Q: What does DD-RSH-CAM give for interstitial P in rutile TiO2 (space group P42/mnm) (remark: a lower state may be missing; an unsure finite-size correction; this method missed its lab check on levels)?
A: The emission bandwidth at 300 K for hole capture by a center of charge +4 is 0.84 eV.

Task: estimate the scalar-relativistic ωB97M-V result for the boron–niobium neutral-atom pair in isolation (lowest electronic state found, spin-unrestricted) (remark: unlike r2SCAN's).
Answer: net number of unpaired spins at a separation of 1.5 Å 0.00 and net number of unpaired spins at a separation of 1.6 Å 0.00

Q: What does PBE0-D3(BJ)/SMD//B3LYP-D4 with 12 explicit outer waters give for the aqueous half-reaction [MoO(H2O)5]²⁺ + e⁻ ⇌ [Mo(OH)2(H2O)4]⁺ (remark: the method's mean absolute error on like measurements is 0.19 V; a structure keeps a stray imaginary mode)?
A: The standard electrode potential relative to the standard hydrogen electrode (SHE) is 0.20 V.

Q: What does DD-PBE0 on HSE06 geometries give for the Vac_Si–As_Si complex in 4H-SiC (space group #186) (4H polytype, charge -1, spin 1, on the quasi-cubic site of Si and the quasi-cubic site of Si, about C1 symmetry, nucleus: Si with 4 C at 1.83 to 1.90 Å, 1.83 Å from the atom with the most spin, the higher in isotropic coupling's size of 2 such)?
A: The integrated spin magnetization in the atom's Voronoi volume is 0.007 electrons.

Task: estimate the DFT (PBEsol) result for an adsorbed platinum cluster of 4 atoms on clean distorted cubic TaN(100) (unreacted with the surface) (remark: the same calculation in r2SCAN+rVV10 missed its lab check; rests on an intact structure that is metastable against reacting with the surface; a soft, vacancy-free slab, unlike the real crystal).
Answer: energy of the heaped or upright form less the flat-lying form 0.84 eV

Q: What does scalar-relativistic ωB97M-V give for the potassium–iodine neutral-atom pair in isolation (lowest electronic state found, relative to the separate atoms) (remark: not checked against measurements)?
A: The interaction energy at a separation of 0.25 Å is 10360.8 eV, the interaction energy at a separation of 0.3 Å is 6796.1 eV, the interaction energy at a separation of 0.35 Å is 4585.9 eV, the interaction energy at a separation of 0.4 Å is 3225.7 eV, the interaction energy at a separation of 0.45 Å is 2352.1 eV and the interaction energy at a separation of 0.5 Å is 1768.3 eV.

Q: What does HSE06 on r²SCAN+rVV10 geometries give for a substrate-free HfO2 film 2 cation layers thick, cut parallel to the (100) plane of the antipolar Pbca crystal (indexed on a 10.0 × 5.2 × 5.0 Å cell, bare) (remark: not checked against measurements)?
A: The γ_surf (mean of both faces) is 1.78 J/m2, the total energy relative to the bulk m-phase (P21/c) is 1517.2 meV per cation, the bulk energy of the parent phase with respect to monoclinic P21/c bulk is 57.8 meV per cation and the abs. face-to-face vacuum-level offset is 0.00 eV.

Task: estimate the ωB97M-V/SMD//B3LYP-D4 result for the first transition state in the aqueous cleavage of the In-N bond of In(OH)F(H2O)-NHIn(OH)2(H2O) (a cluster model of InN) by HF2⁻ (3 further explicit waters, etchant at 1 mol/L, a path on which the metal first binds the new group; at this point: In-F forms).
Answer: Wiberg bond index (WBI) for the In-N bond to the departing group 0.49, IAO charge on the central In atom 1.58 e, leaving N atom charge (IAO) -1.00 e and bond order (Wiberg) of the nascent In–F bond 0.11

Task: estimate the PW6B95-D3(BJ) on a saddle from the learned potential OrbMol-v2 result for the homogeneous gas reaction in which MoI4 and Al(CH3)3 swap ligands to yield Mo(CH3)I3 and Al(CH3)2I (remark: not checked against measurements; DFT didn't confirm this saddle).
Answer: transition-state electronic energy relative to the separated reactants (triplet path) -37.9 kJ/mol

Q: What does ωB97M-V//ωB97X-D3(BJ) give for gaseous TeCl4 (name: tellurium tetrachloride)?
A: The positive-ion energy change on relaxing from the neutral's geometry is -0.40 eV and the energy change of the anion on relaxation from the neutral geometry is -1.61 eV.

Q: What does r²SCAN+rVV10 give for the reaction BH3(g) → BH2* + H* (dissociative adsorption) at the two atoms of one dimer (bare Si and bare Si) on clean Si(001)-2×1 with one Sn atom at the nearest top-layer site of the same type, not bonded to the site (2.36 nm² cell)?
A: The difference in zero-point energy between the transition state and the adsorbed state is -0.05 eV, the ΔE_ZPE of the TS with respect to the separated reactants is 0.06 eV, the change in zero-point energy on adsorption, before reaction is 0.10 eV and the change in zero-point energy from the separated reactants to the product is 0.07 eV.

Task: estimate the RPBE on r²SCAN+rVV10 geometries result for one Cs atom on free-standing monolayer 1H-MoS2 with one Mo vacancy (remark: not checked against measurements).
Answer: E_b for penetration through the sheet, from the landing site 6.06 eV

Task: estimate the r2SCAN meta-GGA result for an In atom (neighbours O at 2.06, 2.08, 2.12 and 2.25 Å; H at 1.81 Å; nearest metal In at 3.14 Å; 1.81 Å from the defect) at an O vacancy holding one H (charge -1; as H on metal; the missing O was bonded to 4 In; nearest metals In at 2.2 Å, In at 2.2 Å, In at 2.2 Å, In at 2.3 Å and In at 3.6 Å) in a-InGaZnO (In:Ga:Zn = 10:1:1) (remark: such values missed their lab check, which had only other elements; a learned potential made the glass; it may ionize in a larger cell; metals trap two of the electrons, and in HSE06 such forms are almost never as stable as charge +1; the sign means little, as η is near 1).
Answer: ¹¹⁵In C_Q -119 MHz and electric field gradient asymmetry parameter 0.95

Task: estimate the r2SCAN meta-GGA result for bcc Mo(110) with a thin TaN capping layer made by melt-quenching (layer of 45 atoms per nm², mean of 2 samples, 112 Å² surface cell) (remark: not checked against measurements; a learned potential made the layer).
Answer: k∥-conserving fraction of electron reflection 0.29 and share of reflected electrons that change band 0.44

Q: What does PBEsol on r²SCAN geometries give for Mo migration by the vacancy mechanism in WSi2 (space group I4/mmm) (on W's site, paired with a vacancy of W) (remark: the same calculation in r2SCAN missed its lab check; may not be converged with the cell's size; a structure wasn't relaxed in its final electronic state; an upper bound)?
A: The diffusion activation energy at constant vacancy concentration is 6.99 eV.

Q: What does HSE06 on r²SCAN geometries give for an In atom (neighbours O at 2.06, 2.16 and 2.20 Å; H at 1.70 Å; nearest metal Zn at 3.02 Å; 1.7 Å from the defect) at an O vacancy holding two H (charge 0; as two H on metals; the missing O was bonded to 3 In and 1 Ga; nearest metals Ga at 1.8 Å, In at 2.3 Å, In at 2.7 Å, In at 2.7 Å and In at 3.4 Å) in a-InGaZnO (In:Ga:Zn = 3:1:1) (remark: such values missed their lab check, which had only other elements; a learned potential made the glass)?
A: The ¹¹⁵In C_Q is -383 MHz and the electric field gradient asymmetry parameter is 0.28.